[r²SCAN] HoNiGa (Pnma): elastic constant (C44) = 44.2 GPa, elastic constant (C55) = 13.0 GPa, elastic constant (C66) = 29.8 GPa
[r²SCAN] Fe2Ni9Pd (P4/mmm): site moments (Fe) = 3.15 μB, site moments (Pd) = 0.20 μB
[r²SCAN + SOC] Ca2ZnAs2 (Ibam): r2SCAN gap with the coupling = 0.53 eV
[r²SCAN+rVV10] Sr2In2Bi3 (C2/m): nearest neighbours (In–Bi) = 2.93 Å, nearest neighbours (Sr–Bi) = 3.40 Å
[r²SCAN] CsRbTiF6 (P312): energy of formation = -3.48 eV per atom
[HSE] BeIBr (Ima2): computed least direct gap = 5.61 eV, computed band gap with spin-orbit coupling = 5.29 eV, computed least direct gap with spin-orbit coupling = 5.37 eV
[r²SCAN] Ca2Rh3P3 (Pmmn): computed band gap = 0.00 eV
[HSE] Ba2SnS4 (P21/c): computed band gap = 3.03 eV
[r²SCAN] Ba2Zr3O8 (C2/m): gap slope with pressure = 0.5 meV/GPa, computed gap slope with log volume = -0.06 eV, computed least direct gap slope with log volume = -0.84 eV, hydrostatic bulk modulus = 105 GPa
[r²SCAN] RaSrEuBiO6 (P-1): magnetisation = 0.43 T
[r²SCAN + SOC] ScBr4 (C2/m): valence spin splitting = 0.00 meV, valence spin splitting coefficient α = 0.00 eV Å, conduction spin splitting = 0.00 meV, conduction spin splitting coefficient α = 0.00 eV Å
[r²SCAN] CsNa2HgF6 (C2/m): nearest neighbours (Hg–F) = 2.09 Å, nearest neighbours (Na–F) = 2.23 Å, nearest neighbours (Cs–F) = 2.97 Å
[r²SCAN] ZrRuIrSn (I-4m2): reflectance (450 nm) = 52 %, reflectance (550 nm) = 49 %, reflectance (633 nm) = 47 %, reflectance (650 nm) = 47 %
[r²SCAN+rVV10] Y2ScSb3 (C2/m): elastic constant (C46) = 19.8 GPa
[r²SCAN+rVV10] Ba6As3O2 (I4/mmm): plasma frequency = 1.47 eV, rms Fermi velocity = 2.24 ×10⁵ m/s, resistivity times mean free path = 57.9 ×10⁻¹⁶ Ω m², lowest plasma frequency = 0.51 eV, highest plasma frequency = 1.76 eV, resistivity times mean free path along best axis = 40.9 ×10⁻¹⁶ Ω m²
[r²SCAN] SrIrZnGa2 (P4/mmm): mean Bader basin volume (Sr) = 21.2 Å³, mean Bader basin volume (Ir) = 25.7 Å³, mean Bader basin volume (Zn) = 20.0 Å³, mean Bader basin volume (Ga) = 21.9 Å³
[r²SCAN+rVV10] ZrBi3 (Cmcm): states at the Fermi level per eV per atom of its element (Zr 4d) = 0.64, states at the Fermi level per eV per atom of its element (Bi 6s) = 0.036, states at the Fermi level per eV per atom of its element (Bi 6p) = 0.32
[r²SCAN] V2CrGa (Ama2): states at the Fermi level = 0.69 per eV per atom
[r²SCAN] Mg6CuAg5 (Cmmm): states at the Fermi level = 0.27 per eV per atom
[r²SCAN] CuSO4·3H2O (Cc): elastic constant (C44) = 13.6 GPa, elastic constant (C55) = 25.1 GPa, elastic constant (C66) = 21.4 GPa, elastic constant (C15) = -2.4 GPa, elastic constant (C25) = -0.1 GPa, elastic constant (C35) = -16.3 GPa
[r²SCAN] Y2Co2Zn3 (C2/m): nearest neighbours (Co–Co) = 2.26 Å, nearest neighbours (Co–Zn) = 2.39 Å, nearest neighbours (Zn–Zn) = 2.58 Å, nearest neighbours (Y–Co) = 2.90 Å
[r²SCAN+rVV10] Ba2CuSnS5 (Cmc21): mean Bader basin volume (Ba) = 25.7 Å³, mean Bader basin volume (Cu) = 13.8 Å³, mean Bader basin volume (Sn) = 15.4 Å³, mean Bader basin volume (S) = 28.9 Å³
[r²SCAN] Sr2Au4SnGe3 (P-4m2): electrons per atom (filled shells, Ge 4s) = 1.7, band centre from the Fermi level (filled shells, Ge 4s) = -8.50 eV, electrons per atom (filled shells, Ge 4p) = 3.2, band centre from the Fermi level (filled shells, Ge 4p) = -3.17 eV
[r²SCAN] Sr3Zn3Ga2 (Cmcm): interband ε2 (0.5 eV) = 55, interband ε2 (0.75 eV) = 35, interband ε2 (1 eV) = 25, interband ε2 (1.25 eV) = 26, interband ε2 (1.5 eV) = 24, interband ε2 (2 eV) = 18
[r²SCAN] V4CrGa4 (I4/mmm) (remark: metallic, and in good metals electrons carry most of the heat): bulk over shear modulus = 1.97, longitudinal sound speed = 5.64 km/s, transverse sound speed = 3.11 km/s, mean sound speed = 3.46 km/s, Debye temperature = 428 K, minimum lattice thermal conductivity = 1.1 W/(m K)
[r²SCAN+U] SrLaMn2O6 (Imm2): states at the Fermi level per eV per atom of its element (Sr 4d) = 0.003, states at the Fermi level per eV per atom of its element (La 5d) = 0.005, states at the Fermi level per eV per atom of its element (La 4f) = 0.001, states at the Fermi level per eV per atom of its element (Mn 3d) = 0.30, states at the Fermi level per eV per atom of its element (O 2p) = 0.062
[r²SCAN+rVV10] BiTiAsO5 (P-1): electrons per atom (filled shells, Bi 6s) = 1.7, band centre from the valence band top (filled shells, Bi 6s) = -8.65 eV, electrons per atom (filled shells, Bi 6p) = 1.4, band centre from the valence band top (filled shells, Bi 6p) = -3.97 eV, electrons per atom (filled shells, Ti 3d) = 2.0, band centre from the valence band top (filled shells, Ti 3d) = -3.60 eV
[r²SCAN+U] GaVO3 (Cmcm): elastic constant (C11) = 341 GPa, elastic constant (C12) = 184 GPa, elastic constant (C13) = 90.0 GPa, elastic constant (C22) = 359 GPa, elastic constant (C23) = 109 GPa, elastic constant (C33) = 384 GPa
[r²SCAN] Ca2Ni3GaSi4 (P-4m2): nearest neighbours (Ni–Si) = 2.30 Å, nearest neighbours (Ga–Si) = 2.45 Å, nearest neighbours (Ca–Si) = 3.01 Å
[r²SCAN] SrCaPtGa (Amm2): interband ε2 (3 eV) = 7.0, interband ε2 (5 eV) = 4.5
[r²SCAN] CrB-type SrSi (Cmcm): shear modulus = 33.6 GPa, Young's modulus = 81.4 GPa, Poisson ratio = 0.21, density = 3.47 g/cm³, hydrostatic bulk modulus = 46.6 GPa, universal anisotropy index = 0.26 [lab value: density = 3.49 g/cm³ (X-ray)]
[r²SCAN] K2NpHfO6 (Fm-3m): mean electron mass = 4.10 electron masses